Simulation summary

compound  space group  functional  remark  VMn2Ga–VMn2Al mixing energy (Fm-3m endmembers as reference) [meV per atom]
GaAl2Mn6V3  Immm  r2SCAN+rVV10  doubtful: it includes the strain energy of another functional's geometry  0.457